Simulation summary

Compound & Space group & System & Method & Remark & ΔE_sub [eV] \\
\hline
wurtzite gallium arsenide & P63mc & point defect Pb_Ga, site fraction 1/24 & LDA & doubtful & 1.71 \\
orthorhombic Co3Pt2Ni3 & Pmmm & point defect Ru_Co (next to 2 Co, 6 Ni and 4 Pt), site fraction 1/12 & GGA-PBEsol & - & 0.67 \\
cubic TaRuSb & F-43m & point defect W_Ta, site fraction 1/8 & SevenNet-l3i5 (machine-learned potential) & - & 1.81 \\
2H-tungsten disulfide & - & point defect As_S, site fraction 1/16 & r2SCAN+rVV10 & doubtful: it includes the strain energy of another functional's geometry & 2.24 \\
tetragonal Zr2N & P42/mnm & point defect C_N, site fraction 1/8 & GGA-PBE & doubtful: it includes the strain energy of another functional's geometry & 1.90 \\
Heusler MnNi2Sb & Fm-3m & Al substituting for Ni, 1 in 16 & GGA-PBEsol & - & 1.28 \\
rhombohedral ordered Cd0.75Hg0.25Te & R3m & point defect P_Te (site 1 of 4), site fraction 1/16 & SevenNet-l3i5 (machine-learned potential) & - & 0.94 \\
Ta2NbN3 & P-6m2 & O substituting for N (next to 3 Nb and 3 Ta), 1 in 12 & GGA-PBE & - & -0.64 \\
orthorhombic HfPtS2Se2 & Imm2 & point defect Bi_Hf, site fraction 1/4 & GGA-PBE & - & 3.77 \\
Ta5NbN3 & Cm & P substituting for N (site 2 of 2), 1 in 9 & SevenNet-l3i5 (machine-learned potential) & - & 2.03 \\
trigonal Si6CGe5 & P3m1 & point defect As_Ge (site 1 of 5), site fraction 1/15 & GGA-PBE & - & 0.30 \\
B20 PtAl & P213 & point defect Pb_Al, site fraction 1/16 & PET-OMAD-S (machine-learned potential) & - & 3.11 \\